In2MnZnF6 (space group Fm-3m, no. 225) by r²SCAN -> calculated width of the largest electronic gap close to EF 2.492 eV, calculated E_gap (HOMO-LUMO) 2.492 eV